DFT results

ωB97M-V//ωB97X-D3(BJ) gives the protonolysis reaction CrO<sub>2</sub>Cl<sub>2</sub>(g) + HI(g) → CrO<sub>2</sub>ClI(g) + HCl(g) (remark: this method missed its lab check on transition metals' reaction enthalpies) an enthalpy of reaction at 298 K of -9.4 kJ/mol, a Δ<sub>r</sub>G(100 °C, 1 bar) of -11.6 kJ/mol, a Δ<sub>r</sub>G(200 °C, 1 bar) of -12.0 kJ/mol, a Δ<sub>r</sub>G(300 °C, 1 bar) of -12.5 kJ/mol and a Δ<sub>r</sub>G(400 °C, 1 bar) of -13.0 kJ/mol.

RPBE on r2SCAN geometries predicts that interstitial V in TiN [Fm-3m] (remark: not checked against measurements) has a heat of solution of V from bulk vanadium of 7.60 eV.

PBEsol ΔSCF on r2SCAN+rVV10 geometries predicts that a C atom (in C9H17N2O3Zr; bonded to H, 2 C and Zr; C-C 1.42 to 1.49 Å, C-Zr 2.43 Å; one of 2 alike) of the adsorbed product of the step O-Zr(C5H5)(NMe2)2* + O3 → O-Zr(NMe2)2(C5H5O3)* (earlier: ZrCp(NMe2)3 binds at O-H and loses NMe2 as HNMe2) on α-cristobalite SiO<sub>2</sub> (101) with silanol number α<sub>OH</sub> = 4.9 nm⁻² (single silanols) (at a coverage of 0.61/nm²) (remark: its lab check passed, but had no case like this; the product may have lower forms) has a binding energy E<sub>b</sub> of the carbon 1s level with respect to the vacuum level of the surface without adsorbates (calibrated to one measured line) of 289.94 eV.

HSE06 hybrid DFT predicts that interstitial oxygen near the interface of amorphous Al<sub>2</sub>O<sub>3</sub> on (-201) β-Ga<sub>2</sub>O<sub>3</sub> (0.7 Å into the β-Ga2O3 from interface 1, bonded to 3 Ga at charge +1, bonded to 3 Ga at charge -2) (remark: one site in one model; the defect moves or rebonds away from this site; not converged with the cell's size; its depth differs with its charge; this method missed its lab check) has an effective correlation energy U_eff at charge state -1 of -1.13 eV.

LAK on r2SCAN geometries predicts that an O atom (bonded to 1 In and 2 Ga; 2.98 Å from the defect) at interstitial H (charge -1; as H on metal; nearest metals Ga at 1.8 Å, In at 1.9 Å, Ga at 2.2 Å, Ga at 3.2 Å and Ga at 3.3 Å) in amorphous In-Ga-Zn-O (In:Ga:Zn = 1:4:1) (remark: such values missed their lab check; a learned potential made the glass; usually not the lowest form at this charge; includes a lasting rearrangement of the glass) has a ¹⁷O quadrupole coupling constant (C_Q) of -5.61 MHz.

r2SCAN+rVV10 predicts that the reaction AlCl3 → AlCl2* + Cl* (dissociative adsorption) on clean aluminum (111) surface (periodic surface cell, 1.10 nm²) has a ZPE contribution to the surface reaction barrier E<sub>a</sub>, referenced to the adsorbed reactant of -0.02 eV, a change in the transition-state energy on including ZPE, versus separated reactants of -0.02 eV, a zero-point correction to E<sub>ads</sub> before reaction of 0.00 eV and a ΔE<sub>ZPE</sub> of the product state, referenced to the separated reactants of -0.01 eV.

HSEsol predicts that Hf on Ga's site next to Li on Ga's site in beta-Ga2O3 [C2/m] (in its lowest form at each charge) (remark: not checked against measurements) has a lowest eigenvalue of the elastic dipole tensor in charge state -1, with the Fermi level at the VBM (positive for lattice expansion) of 11.1 eV, a second-largest principal value of the elastic dipole tensor P<sub>ij</sub> at q = -1 with the Fermi level at the valence band edge (positive sign for expansion) of 11.4 eV and an elastic dipole tensor, max. principal value (q = -1, E<sub>F</sub> at VBM, > 0 for expansion) of 13.4 eV.

HISS predicts that an N vacancy near the interface of SiO2 on Si3N4 (model 2) (within a-Si<sub>3</sub>N<sub>4</sub>, 1.2 Å beyond interface 2, first shell of 3 Si) (remark: one site in one model; the defect moves or rebonds away from this site; the same calculation in HSE06 missed its lab check) has an effective correlation energy U_eff at charge state 0 of -1.55 eV.